Calculated properties

We ran OFR2 on LaZnSi in #47 and found that its density of states N(E) averaged over approximately EF ± 0.2 eV is 0.620 states/eV per atom.
When Ca₂Li₃Ga in #8 is calculated with BEEF-vdW, the density of states N(E) averaged over approximately EF ± 0.2 eV is 0.622 states/eV per atom.
When ScAlRh2 in Fm-3m is calculated with PBEsol, the density of states N(E) averaged over approximately EF ± 0.2 eV is 0.136 states/eV per atom.
When Fe₂CoPd₃ in #10 is calculated with PBEsol+SOC, the density of states N(E) averaged over approximately EF ± 0.2 eV is 0.959 states/eV per atom, the maximum local spin moment is 2.989 Bohr magnetons and the largest orbital moment magnitude on any atom is 0.113 Bohr magnetons.
When orthorhombic CrB ([100], [010] shear strain component = +1.2%) is calculated with rev-vdW-DF2, the density of states N(E) averaged over approximately EF ± 0.2 eV is 0.684 states/eV per atom, the mean magnitude of the group velocity on the Fermi surface is 3.309 10⁵ m/s, the total energy per atom referenced to zero strain is 0.806 meV per atom and the tangential stress is 2.608 GPa.
We ran rSCAN on Hf₂C in #162 and found that its density of states N(E) averaged over approximately EF ± 0.2 eV is 0.800 states/eV per atom.
We ran HSEsol on LuGeBi in #63 (keeping the YGeBi lattice) and found that its density of states N(E) averaged over approximately EF ± 0.2 eV is 0.326 states/eV per atom.
When Ta₂IrCo₃ in #166 is calculated with PBEsol, the density of states N(E) averaged over approximately EF ± 0.2 eV is 1.332 states/eV per atom, the spin polarisation in the vicinity of the Fermi level is -21.95 %, the Hill-averaged shear modulus GH is 131.8 GPa, the VRH Young's modulus is 341.5 GPa, the c11 is 484.5 GPa and the c12 is 188.5 GPa.
When Zr₂NbC₂ in #15 (keeping the Ta₂NbC₂ lattice) is calculated with r²SCAN+SOC, the density of states N(E) averaged over approximately EF ± 0.2 eV is 0.460 states/eV per atom.
We ran MS2 on W2Ir3Zn in P4/mmm and found that its density of states N(E) averaged over approximately EF ± 0.2 eV is 0.455 states/eV per atom.
We ran HSE06 on V₃N in #182 (keeping the Co₃N lattice) and found that its density of states N(E) averaged over approximately EF ± 0.2 eV is 0.631 states/eV per atom.
We ran OFR2 on RuCuZnSn in #216 and found that its density of states N(E) averaged over approximately EF ± 0.2 eV is 0.515 states/eV per atom and its mean magnitude of the group velocity on the Fermi surface is 5.937 10⁵ m/s.
When ZrNbSn in I4/mmm (+3% biaxial strain in the (110) plane, other dimensions held) is calculated with LDA, the density of states N(E) averaged over approximately EF ± 0.2 eV is 0.599 states/eV per atom, the total energy per atom referenced to zero strain is 39.07 meV per atom and the average in-plane normal stress (+ tensile, − compressive) is 9.463 GPa.
When CaNiN in #131 is calculated with HSE06, the density of states N(E) averaged over approximately EF ± 0.2 eV is 0.369 states/eV per atom.
When MnPtNi₂ in #123 is calculated with HSE06, the density of states N(E) averaged over approximately EF ± 0.2 eV is 0.330 states/eV per atom, the spin polarisation in the vicinity of the Fermi level is -39.40 %, the Hill-averaged shear modulus GH is 62.53 GPa, the VRH Young's modulus is 164.6 GPa, the c11 is 207.2 GPa and the c12 is 158.6 GPa.
We ran HSE06 on Zr₄N₂SbS in #187 and found that its density of states N(E) averaged over approximately EF ± 0.2 eV is 0.274 states/eV per atom.
We ran HSE06 on SnGe in #156 and found that its density of states N(E) averaged over approximately EF ± 0.2 eV is 0.077 states/eV per atom.
When BaCrF₆ in #166 (at 12 gigapascals) is calculated with r²SCAN+SOC, the density of states N(E) averaged over approximately EF ± 0.2 eV is 0.604 states/eV per atom, the maximum local spin moment is 1.975 Bohr magnetons and the largest orbital moment magnitude on any atom is 0.141 Bohr magnetons.
We ran HSE06 on CaZrPd₂ in #123 (remark: doubtful) and found that its density of states N(E) averaged over approximately EF ± 0.2 eV is 0.476 states/eV per atom and its mean magnitude of the group velocity on the Fermi surface is 5.397 10⁵ m/s.
When TiRuGe in P-62m is calculated with LDA, the density of states N(E) averaged over approximately EF ± 0.2 eV is 0.637 states/eV per atom.
When La₂GaGe in #225 is calculated with LDA, the density of states N(E) averaged over approximately EF ± 0.2 eV is 0.734 states/eV per atom and the mean magnitude of the group velocity on the Fermi surface is 4.205 10⁵ m/s.
We ran r2SCAN on BaRh2GaAs in I4mm (-0.5% biaxial strain in the (100) plane) and found that its density of states N(E) averaged over approximately EF ± 0.2 eV is 0.266 states/eV per atom, its total energy per atom referenced to zero strain is 0.376 meV per atom and its average in-plane normal stress (+ tensile, − compressive) is -0.592 GPa.
When Ti₄MoCu₃ in #123 is calculated with HSE06, the density of states N(E) averaged over approximately EF ± 0.2 eV is 0.593 states/eV per atom, the spin polarisation in the vicinity of the Fermi level is 3.90 % and the maximum local spin moment is 0.879 Bohr magnetons.
We ran PBEsol on NiAs-type AlAs in #194 and found that its density of states N(E) averaged over approximately EF ± 0.2 eV is 0.207 states/eV per atom, its mean magnitude of the group velocity on the Fermi surface is 6.626 10⁵ m/s, its direction-averaged Drude plasma frequency is 4.011 eV, its in-plane Drude plasma frequency is 3.860 eV, its ωp ∥ c is 4.296 eV and its (ρλ)_avg over directions is 25.68 10⁻¹⁶ Ω m².
We ran MS2 on SrCuIn2Ge in I4mm (on the lattice of SrAuIn2Ge) and found that its density of states N(E) averaged over approximately EF ± 0.2 eV is 0.244 states/eV per atom.
When VWAl in #63 is calculated with PBEsol, the density of states N(E) averaged over approximately EF ± 0.2 eV is 0.466 states/eV per atom, the Hill-averaged shear modulus GH is 81.25 GPa, the VRH Young's modulus is 215.5 GPa, the direction-averaged Drude plasma frequency is 4.296 eV, the (ρλ)_avg over directions is 13.93 10⁻¹⁶ Ω m² and the polycrystalline Poisson's ratio ν (Hill average) is 0.326.
When PdTeSe in P3m1 is calculated with HSE06, the density of states N(E) averaged over approximately EF ± 0.2 eV is 0.328 states/eV per atom and the mean magnitude of the group velocity on the Fermi surface is 6.515 10⁵ m/s.
We ran PBEsol on SrCaPt₂Cd in #44 and found that its density of states N(E) averaged over approximately EF ± 0.2 eV is 0.433 states/eV per atom, its Hill-averaged shear modulus GH is 30.19 GPa, its VRH Young's modulus is 80.11 GPa, its polycrystalline Poisson's ratio ν (Hill average) is 0.327, its vL (polycrystal) is 3.588 km/s and its speed of sound (shear waves, polycrystal) is 1.820 km/s.
When NbNi₂ in #191 is calculated with LDA, the density of states N(E) averaged over approximately EF ± 0.2 eV is 1.342 states/eV per atom and the mean magnitude of the group velocity on the Fermi surface is 3.217 10⁵ m/s.
When IrNi5 in Cmmm (-1.5% biaxial strain in the (010) plane) is calculated with r2SCAN, the density of states N(E) averaged over approximately EF ± 0.2 eV is 1.122 states/eV per atom, the spin polarisation in the vicinity of the Fermi level is -67.73 %, the maximum local spin moment is 0.847 Bohr magnetons, the total energy per atom referenced to zero strain is 4.667 meV per atom and the average in-plane normal stress (+ tensile, − compressive) is -4.743 GPa.
We ran LAK on ScTiCu4GaAl in P4/mmm and found that its density of states N(E) averaged over approximately EF ± 0.2 eV is 0.267 states/eV per atom.
We ran HSE06 on Ta3Se in Pm-3n and found that its density of states N(E) averaged over approximately EF ± 0.2 eV is 0.397 states/eV per atom.